Computed values

At the HSE06 level, interstitial B inside the layer in free-standing monolayer 2H-MoS2 shows a highest stable charge of 1 e and a lowest stable charge of -1 e.
At the DD-RSH-CAM level, the point defect Cu_i in sapphire (Al2O3) (remark: a further charge may be stable; a lower state may be missing; the carriers may be the host's own; this method missed its lab check) shows a highest stable charge of 3 e and a lowest stable charge of -1 e.
According to r²SCAN with HSE06 band edges, the point defect B_i in monoclinic ZrO2 (remark: a lower state may be missing; a further charge may be stable) has a highest stable charge of 3 e and a lowest stable charge of -1 e.
At the DD-RSH-CAM level, interstitial Cr in α-quartz SiO2 [P3221] (remark: a lower state may be missing; the carriers may be the host's own; a charge may not be stable; this method missed its lab check) shows a highest stable charge of 4 e.
According to dielectric-dependent range-separated hybrid r²SCAN, a single H atom adsorbed on a suspended 2H-WS2 monolayer has a highest stable charge of 1 e and a lowest stable charge of -1 e.
At the DD-RSH-CAM level, Zn on C's site in 3C-SiC [F-43m] (remark: a further charge may be stable) shows a highest stable charge of 4 e.
According to DD-RSH-CAM, the point defect Sn_As in α-As2Te3 (on the 4i site with 6 Te neighbours at a mean 2.87 Å) (remark: this method missed its lab check) has a highest stable charge of 1 e and a lowest stable charge of -1 e.
According to HSE06, the point defect Sc_B in h-BN has a highest stable charge of 1 e and a lowest stable charge of -1 e.
At the DD-RSH-CAM level, the point defect Na_Zn in ZnInGaO4 [R3m, No. 160] (remark: a lower state may be missing; the carriers may be the host's own; a charge may not be stable; a further charge may be stable; this method missed its lab check) shows a highest stable charge of 1 e.
According to HSE06, the point defect P_i in ordered In0.75Al0.25As [P-43m, No. 215] (an ordered alloy) (remark: a lower state may be missing; this method missed its lab check) has a highest stable charge of 1 e and a lowest stable charge of 0.00 e.
At the DD-RSH-CAM level, the point defect Cr_i in bixbyite Sc2O3 (remark: a lower state may be missing; a further charge may be stable; the carriers may be the host's own; a charge may not be stable; this method missed its lab check) shows a highest stable charge of 4 e.
At the HSE06 level, the point defect B_i in GeAsSe [Pnna, No. 52] (remark: a charge may not be stable; a lower state may be missing; this method missed its lab check) shows a highest stable charge of 3 e.